At the r²SCAN+SOC level, the (110) surface of TiAgZnIn in P4mm (8.4 Å film) shows a work function of 4.27 eV.

According to HSE06, the (001) surface of Pd2AsSe in P21/c (14.2 Å film) has a work function of 5.09 eV.